Ga_Ge in monoclinic Br2 F1 Ge1 Rb1 (P2_1/m, No. 11) (1 in every 6 substituted) was studied in GGA-PBEsol, where its ΔE_sub equals 0.4 eV.

tetragonal Sc10 Se8 Si1 Sn1 (P4/m, No. 83) was studied in HSE12, where its theoretical band gap E_g equals 0.0 eV.

hexagonal Ru1 Se2 Zr6 (P-62m, No. 189) was studied in rMS-RPBEl, where its density of states within about 0.4 eV of the Fermi energy equals 0.763 states/eV per atom.

Within GGA-PBEsol, triclinic Al1 As2 Ga3 P1 Sb1 (P1, No. 1) is found to have a theoretical band gap E_g of 0.6 eV.

Within r²SCAN+SOC, the (11-20) surface of LaYGeSe (R3m) (8.4 Å film) is found to have an ionization energy of 3.5 eV.

A (11-20) film of Fe1 O2 Pt1 (ca. 8 Å thick, in the ordered crystal's own setting, outermost Fe sites occupied by Ni) was studied in BEEF-vdW, where its workfunction equals 5.0 eV.

Within r²SCAN, AuSn (P4/mmm) is found to have a density of states within about 0.2 eV of the Fermi energy of 0.424 states/eV per atom and an average electron speed at the Fermi level of 12.39 10⁵ m/s.

Within HSE, a (001) film of Au1 Pd3 Sn1 (ca. 9 Å thick, in the ordered crystal's own setting, outermost Sn sites occupied by Sb) is found to have a density of states within about 0.2 eV of the Fermi energy of 0.342 states/eV per atom.

Within HSE, tetragonal ordered PbS0.8Se0.2(001) surface (I4/m, No. 87) (d_slab = 11.9 Å) is found to have a theoretical smallest valence-to-conduction band gap at the same k-point of 2.199 eV.

rhombohedral Cd1 Pb3 S2 Se2(11-20) surface (R-3m, No. 166) (d_slab = 4.2 Å) was studied in r²SCAN, where its theoretical band gap E_g equals 2.2 eV.

FrAgF5 (C2/m) was studied in r²SCAN+SOC (remark: doubtful: the k-points may have missed a band edge, or a crossing of bands), where its density of states within about 0.4 eV of the Fermi energy equals 0.069 states/eV per atom.

hexagonal In3 La3 Rh2 (P-62m, No. 189) was studied in r²SCAN, where its density of states within about 0.2 eV of the Fermi energy equals 0.681 states/eV per atom.

Within LC-ωPBE, Se_i⁰ in monoclinic Hf1 K2 Pb1 Se4 (P2/m, No. 10) (calculated in a cell of 32 atoms) is found to have a theoretical width of the largest electronic gap close to E_F of 5.966 eV and a theoretical electronic gap between occupied and empty levels of 5.966 eV.

Within HSE, monoclinic Ba1 In1 O5 Ta1 (C2/c, No. 15) is found to have a lattice parameter a of 7.298 Å, a b of 9.778 Å and a c-axis length of 7.736 Å.

A (10-10) film of Ca2MgIn6 (about 11 Å thick (on the ordered crystal's own axes), with Tl for the outermost In) was studied in LDA, where its density of states within about 0.2 eV of the Fermi energy equals 0.429 states/eV per atom.

Within r²SCAN, hexagonal Ag3 Al6 Cu1 Sc2 (P-6m2, No. 187) is found to have a formation energy per atom of -0.3 eV/atom.

Within HSE12, orthorhombic Co1 Ir3 Ti4 (Cmmm, No. 65) is found to have a net spin moment of 0.3 μB/atom.

rhombohedral Mg2 S2 Te3 Zn3 (R3m, No. 160) was studied in LDA, where its electron effective mass equals 0.16 m₀.

Within PBEsol+DMFT, hexagonal Co1 Ni3(11-20) surface (P-6m2, No. 187) (d_slab = 3.7 Å) is found to have a largest lasting magnetic moment of any d shell in the paramagnetic regime of 1.694 μB and a maximum instantaneous local moment of a d shell of 1.910 μB.

NbCr3C4 (Pm-3m) was studied in r²SCAN, where its theoretical band gap E_g equals 0.0 eV.

A neutral Sc-on-Sr antisite in Sr2ScTiO6 (C2/m) (30-atom cell, from the pure elements) was studied in r²SCAN, where its formation energy E_f equals -2.5 eV.

tetragonal Pd7 V1(100) surface (I4/mmm, No. 139) (d_slab = 7.7 Å) was studied in r²SCAN+rVV10 (remark: doubtful: it includes the strain energy of another functional's geometry), where its surface formation energy equals 2.1 J m⁻².

S_I (next to 6 Ca) in hexagonal Ca1 I1 N1 Sr1 (P-6m2, No. 187) (1 in every 8 substituted) was studied in r²SCAN, where its lattice parameter a equals 3.910 Å, its c-axis length equals 14.70 Å, its average bond length at the dopant site (6 nearest neighbors) equals 2.994 Å and its change in average atomic volume equals -2.054 %.

Within HSE, triclinic Fe5 Ga1 Ir5 Ni1 (P1, No. 1) (remark: not the ground state) is found to have a theoretical band gap E_g of 0.0 eV.

tetragonal Ga1 Rh2 Sn1 Ta8 (P422, No. 89) was studied in BLYP, where its density of states within about 0.4 eV of the Fermi energy equals 0.878 states/eV per atom.

tetragonal Ge2 Ta2 Ti1(100) surface (P4/mbm, No. 127) (d_slab = 13.4 Å) was studied in r²SCAN+SOC, where its workfunction equals 4.3 eV.

Within rev-vdW-DF2, trigonal C2 N3 Nb3 Ta2 (P3m1, No. 156) is found to have a density of states within about 0.4 eV of the Fermi energy of 0.449 states/eV per atom.

Within HSE, Bi_Ge in orthorhombic Cd1 Ge1 O4 Sn1 (Pmc2_1, No. 26) (1 in every 4 substituted) is found to have a theoretical width of the largest electronic gap close to E_F of 1.077 eV and a theoretical electronic gap between occupied and empty levels of 0.000 eV.

tetragonal Co1 Cu1 In8 Pd2 (I4/mmm, No. 139) was studied in HSE, where its theoretical band gap E_g equals 0.0 eV.

monoclinic Ni1 Pd1 Si4 Ti2 (Pm, No. 6) was studied in HSE, where its density of states within about 0.4 eV of the Fermi energy equals 0.303 states/eV per atom.

V_Zn⁰ (next to 1 Ga and 2 Zn) in orthorhombic Ga1 Hf2 Zn3 (Pmm2, No. 25) (calculated in a cell of 36 atoms) was studied in HSE, where its density of states within about 0.4 eV of the Fermi energy equals 0.366 states/eV per atom.

monoclinic Hf1 In2 Mn1 S6 Ti1 (C2, No. 5) was studied in SevenNet-l3i5 (machine-learned potential), where its maximum phonon frequency at Γ (simulation cell) equals 304.5 cm⁻¹ and its mixing energy relative to In2MnHf2S6 and In2MnTi2S6 in the C2/m structure equals 3.995 meV/atom.